Simulation summary

| compound | space group | case | method | result |
|---|---|---|---|---|
| TaNbAl6 | Amm2 | - | DFT (r2SCAN) | volume 16 A^3/atom |
| Ga2Co4FeMn | R-3m, No. 166 | R-3m-ordered, unlike-pair fraction 50% | MACE-MPA-0 (machine-learned potential) | C44 78.44 GPa; maximum zone-centre vibrational frequency of the computational cell 247.4 cm-1; E − E(R-3m order, 100% unlike pairs) 53.82 meV/atom; Poisson's ratio νH in the Hill approximation 0.284; longitudinal wave speed cL in a polycrystal 5.903 km s⁻¹; transverse acoustic velocity vT in polycrystalline form 3.242 km s⁻¹ |
| Pb2Zn2KRb3 | Pm, No. 6 | (001) biaxial strain, ε = -0.75% | GLLB-SC | hole effective mass mh* harmonically averaged over directions 1.388 m_e |
| TiSnPb2O6 | R3m, No. 160 | - | DFT (PBEsol) | formation energy from the elements -1.9 eV atom⁻¹ |
| KAgO2 | Pmmm | -1% biaxial strain in the (001) plane | SCAN | volume 15 A^3/atom |
| ordered In0.75Ga0.25S | Cm, No. 8 | (100) biaxial strain, ε = +2% | r2SCAN+D3(BJ) | conduction-band effective mass 0.16 m_e |
| C8H18N2Te4 | C2/m, No. 12 | (100) biaxial strain, ε = +0.75% | r2SCAN+D3(BJ) | lattice parameter a 15.84 Å; b 7.535 Å; c-axis lattice parameter 7.470 Å; theoretical density 2.435 g/cc; average nearest-neighbor distance 1.229 Å; minimum first-shell coordination distance d_min of H 1.055 Å |
| GaPt2Pd4La2 | C2/m, No. 12 | - | DFT (PBEsol) | formation energy from the elements -0.9 eV atom⁻¹ |
| Zr4TaC5 | I4/m | - | DFT (r2SCAN) | theoretical density 7.982 g/cc; average nearest-neighbor distance 2.295 Å; lattice parameter a 7.359 Å; c-axis lattice parameter 4.655 Å; mean distance d_avg of the 6 nearest atoms from the Zr site 2.338 Å |
| PbLa3B | Pm-3m, No. 221 | - | PET-OMat-S (machine-learned potential) | formation energy from the elements -0.3 eV atom⁻¹ |
| SnGePb4 | Cm | -3% uniaxial strain along [010], other dimensions held | DFT (PBEsol) | electronic density of states near the Fermi level (within about 0.2 eV) 0.210 states/eV per atom; E_strain 6.004 meV/atom; axial stress under uniaxial loading (tensile positive) -1.694 GPa |
| Hg3Zn3S2Se4 | Cm | - | hybrid DFT (HSE06) | mean distance d_avg of the 4 nearest atoms from the Hg site 2.608 Å |